First-principles data

With r2SCAN meta-GGA, we obtain for the (0001) surface of Cr4InGeC2 [P63/mmc] a vacuum work function of 4.47 eV.
Calculations on Zn2Au2O3 [P21/c] with r2SCAN meta-GGA yield a ΔHf of -0.94 eV atom⁻¹.
With r2SCAN meta-GGA, we obtain for TaFeSi [Pnma] a V/N of 13.6 Å^3/atom.
Calculations on Sc4Fe7Si [P-3m1] (double counting: fixed, bands: pbesol, kelvin: 600) with PBEsol+DMFT at 600 K with a fixed double counting, paramagnetic yield a DMFT spectral gap in the paramagnetic state of 0.0 eV, a correlation-induced mass enhancement calculated with DMFT of 2.29, a DMFT Sommerfeld coefficient per mole of formula units of 113.4 mJ/(mol K²), a maximum persistent local moment μ_loc (one Cartesian component, paramagnetic DMFT) of 1.01 Bohr magnetons and a maximum root-mean-square z component of the instantaneous local moment in DMFT of 2.04 Bohr magnetons.
With r2SCAN meta-GGA, we obtain for HfMoFeCo₃Al₂ [Pmm2, orthorhombic] a net magnetic moment μ of 0.00 μB/atom.
With r2SCAN meta-GGA, we obtain for ZnAl2GeN4 [Pmn21] a net magnetic moment μ of 0.00 μB/atom.
Calculations on ZrWO₅ [P2₁/c, monoclinic] with r2SCAN meta-GGA yield a V/N of 12.9 Å^3/atom.
Calculations on Fe₄OTe₅ [Pmc2₁, orthorhombic] with r2SCAN meta-GGA yield a bulk elastic modulus of 17 GPa.